Simulation summary

DFT (r2SCAN) predicts that Ta₅Ga₃ (No. 140) has a bare intraband plasma frequency ħω_p of 3.61 eV, a lowest bare plasma energy over all polarisations of 3.20 eV, a position of the lowest plasmon resonance of 19.90 eV, a solar absorptance αs (opaque) of 47 %, a visible light transmittance of a 10 nm film of 25 % and a width of the photon-energy range with hyperbolic dispersion of 0.00 eV.

DFT (r2SCAN) gives MgRh₂Ge₂ (No. 11) a bare intraband plasma frequency ħω_p of 3.55 eV, a lowest bare plasma energy over all polarisations of 2.89 eV, a position of the lowest plasmon resonance of 18.47 eV, a solar absorptance αs (opaque) of 52 %, a visible light transmittance of a 10 nm film of 31 % and a width of the photon-energy range with hyperbolic dispersion of 0.00 eV.

DFT (r2SCAN) gives TiAuZn (No. 194) a bare intraband plasma frequency ħω_p of 2.77 eV, a lowest bare plasma energy over all polarisations of 2.65 eV, a position of the lowest plasmon resonance of 12.45 eV, a plasmonic figure of merit −ε′/ε″ at 633 nm of 0.31, a solar absorptance αs (opaque) of 41 % and a visible light transmittance of a 10 nm film of 27 %.

DFT (r2SCAN) gives MgAg₆Ga (No. 2) a bare intraband plasma frequency ħω_p of 6.55 eV, a lowest bare plasma energy over all polarisations of 6.38 eV, a position of the lowest plasmon resonance of 7.48 eV, a plasmonic figure of merit −ε′/ε″ at 633 nm of 2.4, a solar absorptance αs (opaque) of 17 % and a visible light transmittance of a 10 nm film of 36 %.

DFT (r2SCAN) gives Pt₉AuAl₂ (No. 123) a bare intraband plasma frequency ħω_p of 4.75 eV, a lowest bare plasma energy over all polarisations of 3.35 eV, a plasmonic figure of merit −ε′/ε″ at 633 nm of 0.23, a solar absorptance αs (opaque) of 32 %, a visible light transmittance of a 10 nm film of 15 % and a width of the photon-energy range with hyperbolic dispersion of 0.00 eV.

DFT (r2SCAN) gives NbMnPd₆ (No. 123) a bare intraband plasma frequency ħω_p of 3.47 eV, a lowest bare plasma energy over all polarisations of 2.20 eV, a position of the lowest plasmon resonance of 8.70 eV, a solar absorptance αs (opaque) of 39 %, a visible light transmittance of a 10 nm film of 11 % and a width of the photon-energy range with hyperbolic dispersion of 0.09 eV.

DFT (r2SCAN) gives BaPd₄Sn₂ (No. 140) a bare intraband plasma frequency ħω_p of 4.03 eV, a lowest bare plasma energy over all polarisations of 3.84 eV, a position of the lowest plasmon resonance of 18.95 eV, a plasmonic figure of merit −ε′/ε″ at 633 nm of 0.49, a solar absorptance αs (opaque) of 41 % and a visible light transmittance of a 10 nm film of 43 %.

DFT (r2SCAN) predicts that YPtCu (No. 187) has a bare intraband plasma frequency ħω_p of 4.81 eV, a lowest bare plasma energy over all polarisations of 4.04 eV, a position of the lowest plasmon resonance of 11.32 eV, a solar absorptance αs (opaque) of 42 %, a visible light transmittance of a 10 nm film of 23 % and a width of the photon-energy range with hyperbolic dispersion of 0.00 eV.

DFT (r2SCAN) gives LaNiRhGaSb (No. 129) a bare intraband plasma frequency ħω_p of 3.26 eV, a lowest bare plasma energy over all polarisations of 2.67 eV, a position of the lowest plasmon resonance of 13.64 eV, a plasmonic figure of merit −ε′/ε″ at 633 nm of 0.04, a solar absorptance αs (opaque) of 47 % and a visible light transmittance of a 10 nm film of 31 %.

DFT (r2SCAN) predicts that YMg₁₄Ni (No. 38) has a bare intraband plasma frequency ħω_p of 4.13 eV, a lowest bare plasma energy over all polarisations of 3.15 eV, a position of the lowest plasmon resonance of 11.09 eV, a plasmonic figure of merit −ε′/ε″ at 633 nm of 1.5, a solar absorptance αs (opaque) of 18 % and a visible light transmittance of a 10 nm film of 22 %.

DFT (r2SCAN) predicts that Ti5Si2Te (I4/mcm) has a bare intraband plasma frequency ħω_p of 2.59 eV, a lowest bare plasma energy over all polarisations of 2.42 eV, a position of the lowest plasmon resonance of 18.77 eV, a solar absorptance αs (opaque) of 47 %, a visible light transmittance of a 10 nm film of 27 % and a width of the photon-energy range with hyperbolic dispersion of 0.00 eV.

DFT (r2SCAN) predicts that Ca₅InGa₂ (No. 140) has a bare intraband plasma frequency ħω_p of 2.27 eV, a lowest bare plasma energy over all polarisations of 2.12 eV, a position of the lowest plasmon resonance of 10.88 eV, a plasmonic figure of merit −ε′/ε″ at 633 nm of 0.23, a solar absorptance αs (opaque) of 44 % and a visible light transmittance of a 10 nm film of 29 %.

DFT (r2SCAN) predicts that ScHfPd₄Si₂ (No. 38) has a bare intraband plasma frequency ħω_p of 3.58 eV, a lowest bare plasma energy over all polarisations of 2.22 eV, a position of the lowest plasmon resonance of 17.44 eV, a solar absorptance αs (opaque) of 47 %, a visible light transmittance of a 10 nm film of 24 % and a width of the photon-energy range with hyperbolic dispersion of 0.00 eV.

DFT (r2SCAN) predicts that YRe4Si2 (P42/mnm) has a bare intraband plasma frequency ħω_p of 3.75 eV, a lowest bare plasma energy over all polarisations of 3.11 eV, a position of the lowest plasmon resonance of 22.28 eV, a solar absorptance αs (opaque) of 48 %, a visible light transmittance of a 10 nm film of 21 % and a width of the photon-energy range with hyperbolic dispersion of 0.00 eV.

DFT (r2SCAN) gives ScHf₃Ir₄ (No. 47) a bare intraband plasma frequency ħω_p of 5.39 eV, a lowest bare plasma energy over all polarisations of 4.03 eV, a position of the lowest plasmon resonance of 14.51 eV, a solar absorptance αs (opaque) of 43 %, a visible light transmittance of a 10 nm film of 26 % and a width of the photon-energy range with hyperbolic dispersion of 0.00 eV.

DFT (r2SCAN) predicts that CaLa2Pd9 (R-3m) has a bare intraband plasma frequency ħω_p of 2.72 eV, a lowest bare plasma energy over all polarisations of 1.49 eV, a position of the lowest plasmon resonance of 9.36 eV, a plasmonic figure of merit −ε′/ε″ at 633 nm of 0.17, a solar absorptance αs (opaque) of 43 % and a visible light transmittance of a 10 nm film of 26 %.

DFT (r2SCAN) predicts that Sc2ZrAl6 (P6/mmm) has a bare intraband plasma frequency ħω_p of 4.31 eV, a lowest bare plasma energy over all polarisations of 2.95 eV, a position of the lowest plasmon resonance of 15.71 eV, a solar absorptance αs (opaque) of 45 %, a visible light transmittance of a 10 nm film of 25 % and a width of the photon-energy range with hyperbolic dispersion of 0.00 eV.

DFT (r2SCAN) predicts that Ra2LuPoO6 (Fm-3m) has a bare intraband plasma frequency ħω_p of 2.40 eV, a position of the lowest plasmon resonance of 1.04 eV, an onset of interband transitions of 1.70 eV, an energy width of the transparent range above the plasmon of 0.66 eV, a solar absorptance αs (opaque) of 79 % and a visible light transmittance of a 10 nm film of 77 %.

DFT (r2SCAN) gives SrMgAu₄Zn₂ (No. 166) a bare intraband plasma frequency ħω_p of 6.02 eV, a lowest bare plasma energy over all polarisations of 3.65 eV, a position of the lowest plasmon resonance of 7.67 eV, a plasmonic figure of merit −ε′/ε″ at 633 nm of 1.3, a solar absorptance αs (opaque) of 25 % and a visible light transmittance of a 10 nm film of 33 %.

DFT (r2SCAN) predicts that AcAg₂Zn₃ (No. 191) has a bare intraband plasma frequency ħω_p of 5.40 eV, a lowest bare plasma energy over all polarisations of 5.23 eV, a position of the lowest plasmon resonance of 11.19 eV, a plasmonic figure of merit −ε′/ε″ at 633 nm of 0.33, a solar absorptance αs (opaque) of 32 % and a visible light transmittance of a 10 nm film of 23 %.

DFT (r2SCAN) predicts that Pd₄Cu₃Zn₂ (No. 164) has a bare intraband plasma frequency ħω_p of 6.38 eV, a lowest bare plasma energy over all polarisations of 6.03 eV, a plasmonic figure of merit −ε′/ε″ at 633 nm of 0.74, a solar absorptance αs (opaque) of 32 %, a visible light transmittance of a 10 nm film of 31 % and a width of the photon-energy range with hyperbolic dispersion of 0.00 eV.

DFT (r2SCAN) gives ordered Ir₂ZnSn₀.₅Ge₀.₅ (No. 123) a bare intraband plasma frequency ħω_p of 6.39 eV, a lowest bare plasma energy over all polarisations of 5.87 eV, a position of the lowest plasmon resonance of 20.00 eV, a plasmonic figure of merit −ε′/ε″ at 633 nm of 0.02, a solar absorptance αs (opaque) of 42 % and a visible light transmittance of a 10 nm film of 34 %.

DFT (r2SCAN) gives NbRu₄Ga₃ (No. 47) a bare intraband plasma frequency ħω_p of 4.41 eV, a lowest bare plasma energy over all polarisations of 3.53 eV, a position of the lowest plasmon resonance of 21.79 eV, a solar absorptance αs (opaque) of 48 %, a visible light transmittance of a 10 nm film of 19 % and a width of the photon-energy range with hyperbolic dispersion of 0.00 eV.

DFT (r2SCAN) predicts that MgAu₂Al₃ (No. 26) has a bare intraband plasma frequency ħω_p of 5.77 eV, a lowest bare plasma energy over all polarisations of 3.25 eV, a position of the lowest plasmon resonance of 16.48 eV, a plasmonic figure of merit −ε′/ε″ at 633 nm of 0.39, a solar absorptance αs (opaque) of 29 % and a visible light transmittance of a 10 nm film of 20 %.

DFT (r2SCAN) predicts that NiAuSb₂ (No. 164) has a bare intraband plasma frequency ħω_p of 5.97 eV, a lowest bare plasma energy over all polarisations of 5.03 eV, a position of the lowest plasmon resonance of 15.43 eV, a plasmonic figure of merit −ε′/ε″ at 633 nm of 0.48, a solar absorptance αs (opaque) of 32 % and a visible light transmittance of a 10 nm film of 20 %.

DFT (r2SCAN) predicts that La2Ir3AgSn4 (P-4m2) has a bare intraband plasma frequency ħω_p of 3.74 eV, a lowest bare plasma energy over all polarisations of 1.88 eV, a position of the lowest plasmon resonance of 13.95 eV, a plasmonic figure of merit −ε′/ε″ at 633 nm of 0.10, a solar absorptance αs (opaque) of 43 % and a visible light transmittance of a 10 nm film of 37 %.

DFT (r2SCAN) predicts that Fe₅Co₃ (No. 139) has a bare intraband plasma frequency ħω_p of 5.73 eV, a lowest bare plasma energy over all polarisations of 5.60 eV, a position of the lowest plasmon resonance of 6.97 eV, a plasmonic figure of merit −ε′/ε″ at 633 nm of 0.03, a solar absorptance αs (opaque) of 38 % and a visible light transmittance of a 10 nm film of 23 %.

DFT (r2SCAN) gives La2Ag2Zn15 (R-3m) a bare intraband plasma frequency ħω_p of 3.83 eV, a lowest bare plasma energy over all polarisations of 3.56 eV, a position of the lowest plasmon resonance of 11.76 eV, a plasmonic figure of merit −ε′/ε″ at 633 nm of 0.30, a solar absorptance αs (opaque) of 32 % and a visible light transmittance of a 10 nm film of 17 %.

DFT (r2SCAN) gives Pa2O2Se (P-3m1) a bare intraband plasma frequency ħω_p of 1.84 eV, a position of the lowest plasmon resonance of 10.66 eV, a plasmonic figure of merit −ε′/ε″ at 633 nm of 0.37, a solar absorptance αs (opaque) of 52 %, a visible light transmittance of a 10 nm film of 51 % and an avg. Im ε_inter for λ from 800 to 2500 nm of 26.

DFT (r2SCAN) predicts that SrLaCu₄ (No. 47) has a bare intraband plasma frequency ħω_p of 4.56 eV, a lowest bare plasma energy over all polarisations of 4.01 eV, a position of the lowest plasmon resonance of 7.29 eV, a plasmonic figure of merit −ε′/ε″ at 633 nm of 0.90, a solar absorptance αs (opaque) of 36 % and a visible light transmittance of a 10 nm film of 41 %.

DFT (r2SCAN) gives MgRh₂Sb (No. 139) a bare intraband plasma frequency ħω_p of 5.42 eV, a lowest bare plasma energy over all polarisations of 3.86 eV, a position of the lowest plasmon resonance of 16.94 eV, a solar absorptance αs (opaque) of 45 %, a visible light transmittance of a 10 nm film of 32 % and a width of the photon-energy range with hyperbolic dispersion of 0.00 eV.

DFT (r2SCAN) gives SrMg₂Ge₂ (No. 139) a bare intraband plasma frequency ħω_p of 2.80 eV, a position of the lowest plasmon resonance of 12.97 eV, a solar absorptance αs (opaque) of 54 %, a visible light transmittance of a 10 nm film of 25 %, a width of the photon-energy range with hyperbolic dispersion of 0.00 eV and an avg. Im ε_inter for λ from 800 to 2500 nm of 9.3.